First-principles data

At the r²SCAN with HSE06 band edges level, a Ga_Cu center in AlCu2GaO4 in P-3m1, No. 164 (remark: further charges may be stable) shows a ZPL (e⁻ capture at q = +1) of 1.52 eV, a d_FC (electron capture, initial charge state +1) of 0.37 eV, a mean energy of the phonons coupled to electron capture by a center of charge +1 of 74 meV, a HR factor S, lower limit (e⁻ capture, charge state +1) of 4.9, a classical barrier for nonradiative electron capture in the +1 charge state of 0.91 eV and a luminescence peak if a centre of charge +1 captures an electron radiatively of 1.15 eV.

At the r²SCAN+rVV10 with HSE06 band edges level, a Sn_Mg center in As4BeMgSn2 in I-4, No. 82 (defect formation energy minimized over growth conditions) (remark: further charges may be stable) shows a ΔE_f(q = +2) with the Fermi energy at the VBM of -0.80 eV and a ΔE_f(q = +1) with the Fermi energy at the VBM of 0.32 eV.